crystal, space group, system, functional, remark, result, expt.
(11-20) Ti2InN surface, R-3m, film thickness 4.6 Å, LDA, -, calculated band gap Eg 0.0 eV, "bulk Ti2InN (Cr2AlC type, P63/mmc): band gap = 0 eV (a metal, no gap)"
GdCo2B2, I4/mmm, "(101) surface, 9.9 Å film", PET-OMat-S (machine-learned potential), -, surface energy σ 2.3 J/m2, -
Mg4LaZn, Pmma, "neutral Mg_Zn, supercell size: 24 atoms, reference: pure elements", optB86b-vdW, doubtful: it includes the strain energy of another functional's geometry, energy of formation 0.8 eV, -
monoclinic LaTaO4, P21/c, -, PBEsol, -, ΔHf -3.3 eV per atom, -
BeTe, F-43m, "Cl substituting for Te, 1 in 27", LDA, doubtful: it includes the strain energy of another functional's geometry, substitutional energy 0.9 eV, -
YAg7Al5, C2, "neutral Ag_Al (site 2 of 3), supercell size: 26 atoms, reference: pure elements", HSE06, doubtful: it includes the strain energy of another functional's geometry, energy of formation 0.4 eV, -
YAlC, Cmcm, "(110) surface, 9.7 Å film", HSE06, -, calculated band gap Eg 0.0 eV, -
A15 V3Au, Pm-3n, "Fe_Au, 1 in every 8 substituted", HSE06, -, substitutional energy 0.6 eV, -